Simulation summary

DFT-HSE06 run on orthorhombic palladium tetrafluoride (PdF4) [Fdd2, #43], under biaxial strain of +2.4% in the (001) plane, other dimensions fixed finished: theoretical band-gap energy = 2.93 eV
HSE12s run on trigonal GaBP2 [P3m1, #156], under biaxial strain of -1.5% in the (0001) plane finished: theoretical band-gap energy = 0.65 eV
DFT-r2SCAN run on GeSi5 [Imm2], +3% uniaxial strain along [001] finished: theoretical band-gap energy = 0.56 eV
r2SCAN0 run on rhombohedral TlSnBr3 [R-3, #148] finished: theoretical band-gap energy = 3.93 eV
DFT-r2SCAN run on AlSc2In [Pmmm] finished: theoretical band-gap energy = 0.00 eV
DFT-PBEsol run on monoclinic ordered SnS0.4Te0.6 [Cm, #8], under biaxial strain of +2% in the (001) plane finished: theoretical band-gap energy = 0.00 eV
DFT-r2SCAN run on hexagonal Ru2Ag [P-6m2, #187] finished: theoretical band-gap energy = 0.00 eV
DFT-HSE06 run on tetragonal YHfRu2 [P4/mmm, #123] finished: theoretical band-gap energy = 0.00 eV